| Compound | System | Method | Remark | Standard deviation of the full EPR spectrum due to In, Ga and H hyperfine splittings [mT] | Second-moment width √M_2 of the full In, Ga and H ESR hyperfine envelope omitting the nucleus with the largest share of M_2 [mT] | Spin delocalization (participation ratio, fraction of the ~170-atom cell) |
|---|---|---|---|---|---|---|
| amorphous form of InGaZnO₄ | interstitial H (charge 0; as H on metal; nearest metals Zn at 1.6 Å, In at 2.0 Å, Zn at 2.5 Å, Zn at 2.7 Å and Ga at 3.0 Å) | r2SCAN | not checked against measurements; a learned potential made the glass; the structure isn't a minimum in HSE06; this form is never the stable one in HSE06 | 24.7 | 10.5 | 0.077 |